monoclinic ZrO2 (space group P21/c), Re-for-Zr substitution by r²SCAN (remark: the spin is unsure) => local magnetic moment on the Re atom in charge state +1, within its PAW sphere 1.61 μB, local magnetic moment on the Re atom in charge state 0, within its PAW sphere 2.48 μB, local magnetic moment on the Re atom in charge state -1, within its PAW sphere 1.76 μB
beta-Ga2O3 (space group C2/m), Re on Ga's site, on the 4i site with 6 O neighbours at a mean 2.00 Å by r²SCAN (remark: the spin is unsure) => local magnetic moment on the Re atom in charge state +1, within its PAW sphere 2.53 μB